First-principles data

| Formula | Case | Functional | Remark | Infrared intensity gained (per cell, as that of one line of the same height) [km/mol] |
|---|---|---|---|---|
| α-cristobalite SiO2(101) with 4.9 single silanols per nm² | gain peak (mostly the Mo-H stretch of MoH bonded to two N and O) in the infrared difference spectrum (after less before, reacting groups only, field normal to the surface, 20 cm-1 line width) of the step O-Mo(NMe2)3* → O-MoH(NMe2)2* + MeN=CH2 (earlier: Mo(NMe2)4 binds at O-H and loses NMe2 as HNMe2), 1.6 nm² cell | r2SCAN+rVV10 | not checked against measurements; the product may have lower forms | 33 |